DFT results

reaction Ru(C6H6)(tmm)* → Ru(tmm)* + C6H6* on Ru(0001) precovered with 10.1 H per nm², 1.59 nm² cell, tmm: trimethylenemethane / optB88-vdW//rev-vdW-DF2 (remark: the same calculation in rev-vdW-DF2 missed its lab check on clean surfaces' barriers; the search may have missed a lower arrangement of the layer; the clean surface's value is doubtful; DFT didn't follow the whole path) / change in apparent activation energy relative to the clean surface, both measured from the gas phase: 0.08 eV
reaction Cu(hfac)(vtms)* → Cu(hfac)* + vtms* on Al-terminated θ-CuAl2(001) precovered with 1.6 CH3CH(CH2)CH3 per nm², 1.83 nm² cell, hfac: hexafluoroacetylacetonate, vtms: vinyltrimethylsilane, SiC5H12 / RPBE//rev-vdW-DF2 (remark: the layer has a lower arrangement that the search missed; the barrier may be too high, as the path starts above the reactants' lowest state; the saddle has no imaginary mode on a rigid slab; the layer rearranges into a lower form than its reference; the clean surface's value is doubtful) / change in apparent activation energy relative to the clean surface, both measured from the gas phase: 0.20 eV
the reaction N2H4* → NH2NH* + H* on Rh(111) precovered with 1.9 (EtCp) per nm², 1.57 nm² cell / RPBE//rev-vdW-DF2 (remark: the clean surface's cell may differ in width) / change in apparent activation energy relative to the clean surface, both measured from the gas phase: 0.24 eV
(CH3)3CN ligand loss, Mo((CH3)3CN)2(N(CH3)2)2(ads) → Mo((CH3)3CN)(N(CH3)2)2(ads) + (CH3)3CN(ads), on Mo(321) with 5.4 Si atoms/nm² preadsorbed, surface cell area 1.67 nm² / RPBE//rev-vdW-DF2 (remark: the clean surface's value is doubtful) / change in apparent activation energy relative to the clean surface, both measured from the gas phase: 1.79 eV
reaction SiH3CH3* → SiH2CH3* + H* on Ni-terminated δ-Ni2Si(100) (axes b < a < c) precovered with 7.6 CH3 per nm², surface cell area 1.05 nm² / optB88-vdW//rev-vdW-DF2 (remark: the same calculation in rev-vdW-DF2 missed its lab check on clean surfaces' barriers; the layer rearranges into a higher form than its reference, and a lower one may exist; the search may have missed a lower arrangement of the layer; getting through the layer probably has a higher barrier; it binds differently on the clean surface) / change in apparent activation energy relative to the clean surface, both measured from the gas phase: 1.80 eV
elementary step HCOOH* → COOH* + H* on Ir(211) precovered with 1.6 cyclopentadienyl groups per nm², surface cell area 1.82 nm² / RPBE//rev-vdW-DF2 (remark: the clean surface's cell may differ in width; the clean surface's value is doubtful) / change in apparent activation energy relative to the clean surface, both measured from the gas phase: 0.15 eV
reaction Ru(Me-amd)2(CO)2* → Ru(CH3NC(CH3)NCH2)(Me-amd)(CO)2* + H* on Al-terminated RuAl(100) precovered with 13.6 H per nm², 1.61 nm² cell, Me-amd: N,N'-dimethylacetamidinate / r2SCAN+rVV10//rev-vdW-DF2 (remark: the same calculation in rev-vdW-DF2 missed its lab check on clean surfaces' barriers; it binds differently on the clean surface) / change in apparent activation energy relative to the clean surface, both measured from the gas phase: -2.18 eV
the reaction MoBr4* → MoBr3* + Br* on Si-terminated Mo3Si(110) precovered with 7.4 Br per nm², 1.35 nm² cell / rev-vdW-DF2 (remark: this method missed its lab check on clean surfaces' barriers; it binds differently on the clean surface) / change in apparent activation energy relative to the clean surface, both measured from the gas phase: 4.92 eV
surface reaction SiCl3OH* → SiCl3* + OH* over Si-terminated tetragonal WSi2(112) pre-covered by 12.9 O atoms per square nanometre, surface cell area 1.24 nm² / optB88-vdW//rev-vdW-DF2 (remark: the same calculation in rev-vdW-DF2 missed its lab check on clean surfaces' barriers; the surface itself rearranges; may include a further rebuilding of the surface; only an estimate, as no saddle converged; it binds differently on the clean surface; the clean surface's value is doubtful) / change in apparent activation energy relative to the clean surface, both measured from the gas phase: 0.47 eV
SiH3CH3* → CH3* + SiH3* over CoSi(100) terminated by Co and Si, PF3 precoverage 4.3 nm⁻², surface cell area 1.17 nm² / optB88-vdW//rev-vdW-DF2 (remark: the same calculation in rev-vdW-DF2 missed its lab check on clean surfaces' barriers; the clean surface's value is doubtful) / change in apparent activation energy relative to the clean surface, both measured from the gas phase: 0.59 eV
reaction SiHCl3* → SiCl3* + H* on Si-terminated MnP-type RhSi(011) (axes b < a < c) precovered with 10.1 F per nm², surface cell area 1.58 nm² / r2SCAN+rVV10//rev-vdW-DF2 (remark: the same calculation in rev-vdW-DF2 missed its lab check on clean surfaces' barriers; the layer has a lower arrangement that the search missed; the surface itself rearranges; counts from the reactant's rearranged layer; the top may be too high, as its layer is in a higher form than the reactant's; may include a further rebuilding of the surface; it binds differently on the clean surface) / change in apparent activation energy relative to the clean surface, both measured from the gas phase: 0.56 eV
reaction Ni(dmap)2* → Ni(CH3N(CH3)CH2C(CH3)O)(dmap)* + H* on Al/Ni-terminated NiAl(110) precovered with 4.9 Al(CH3) per nm², 1.64 nm² cell, dmap: 1-dimethylamino-2-propoxide / r2SCAN+rVV10//rev-vdW-DF2 (remark: the same calculation in rev-vdW-DF2 missed its lab check on clean surfaces' barriers; the barrier may be too high, as the path starts above the reactants' lowest state; the clean surface's cell may differ in width) / change in apparent activation energy relative to the clean surface, both measured from the gas phase: 1.08 eV
reaction TiBr4* → TiBr3* + Br* on Al-terminated γ-TiAl(110) precovered with 8.8 CH3 per nm², surface cell area 1.37 nm² / RPBE//rev-vdW-DF2 (remark: the surface itself rearranges; counts from the reactant's rearranged layer; the top may be too high, as its layer is in a higher form than the reactant's; the search may have missed a lower arrangement of the layer; may include a further rebuilding of the surface; the layer is metastable; only an estimate, as no saddle converged; it binds differently on the clean surface) / change in apparent activation energy relative to the clean surface, both measured from the gas phase: 2.41 eV
reaction RuF5* → RuF4* + F* on Ru/Si-terminated CsCl-type RuSi(110) with 16.5 Ru per nm² preadsorbed, surface cell area 0.97 nm² / r2SCAN+rVV10//rev-vdW-DF2 (remark: the same calculation in rev-vdW-DF2 missed its lab check on clean surfaces' barriers; the clean surface's value is doubtful) / change in apparent activation energy relative to the clean surface, both measured from the gas phase: -1.69 eV
the reaction TiF4* → TiF3* + F* on Al-terminated Al3Ti(110) precovered with 15.0 F per nm², 1.4 nm² cell / rev-vdW-DF2 (remark: this method missed its lab check on clean surfaces' barriers; the layer has a lower arrangement that the search missed; the surface itself rearranges; the layer rearranges into a higher form than its reference, and a lower one may exist; may include a further rebuilding of the surface; a lower path, on which other bonds change too, may exist; only an estimate, as no saddle converged; it binds differently on the clean surface) / change in apparent activation energy relative to the clean surface, both measured from the gas phase: 3.56 eV
elementary step Ni(CO)4* → Ni(CO)3* + CO* over the Si termination of NiSi2(111) in the presence of preadsorbed hydrogen (5.2 atoms/nm²), surface cell area 1.15 nm² / optB88-vdW//rev-vdW-DF2 (remark: the same calculation in rev-vdW-DF2 missed its lab check on clean surfaces' barriers) / change in apparent activation energy relative to the clean surface, both measured from the gas phase: -0.04 eV
reaction Mo(N(CH3)2)4* → Mo(CH3NCH2)(N(CH3)2)3* + H* on Si-terminated tetragonal MoSi2(112) precovered with 4.8 CH3 per nm², surface cell area 1.65 nm² / RPBE//rev-vdW-DF2 (remark: the barrier may be too high, as the path starts above the reactants' lowest state; the clean surface was searched harder than the layer; it binds differently on the clean surface) / change in apparent activation energy relative to the clean surface, both measured from the gas phase: 3.14 eV
the reaction Ni(dmap)* → Ni* + dmap* on Ni/Si-terminated NiSi(111) precovered with 10.4 O per nm², 1.16 nm² cell, dmap: 1-dimethylamino-2-propoxide / RPBE//rev-vdW-DF2 (remark: the layer has a lower arrangement that the search missed; the surface itself rearranges; the layer rearranges into a lower form than its reference; the search may have missed a lower arrangement of the layer; may include a further rebuilding of the surface; the clean surface was searched harder than the layer; only an estimate, as no saddle converged) / change in apparent activation energy relative to the clean surface, both measured from the gas phase: -0.29 eV
TaBr5(ads) → TaBr4(ads) + Br(ads) on TaSi2(10-12) (Si termination, H precoverage 13.8 nm⁻²), surface cell area 1.53 nm² / RPBE//rev-vdW-DF2 (remark: it binds differently on the clean surface) / change in apparent activation energy relative to the clean surface, both measured from the gas phase: 0.89 eV
NbBr5(ads) → NbBr4(ads) + Br(ads) on NbSi2(10-12) (Si termination, Nb precoverage 16.9 nm⁻²), surface cell area 1.53 nm² / optB88-vdW//rev-vdW-DF2 (remark: the same calculation in rev-vdW-DF2 missed its lab check on clean surfaces' barriers; the surface itself rearranges; counts from the reactant's rearranged layer; the layer is metastable; the clean surface was searched harder than the layer; only an estimate, as no saddle converged; the clean surface's value is doubtful) / change in apparent activation energy relative to the clean surface, both measured from the gas phase: -4.06 eV
reaction PtCl2(CO)2* → PtCl2(CO)* + CO* on Si-terminated PtSi(011) (axes b < a < c) precovered with 3.8 CH3 per nm², surface cell area 1.58 nm² / optB88-vdW//rev-vdW-DF2 (remark: the same calculation in rev-vdW-DF2 missed its lab check on clean surfaces' barriers; only an estimate, as no saddle converged; the clean surface's value is doubtful; further bonds break past the saddle) / change in apparent activation energy relative to the clean surface, both measured from the gas phase: 0.12 eV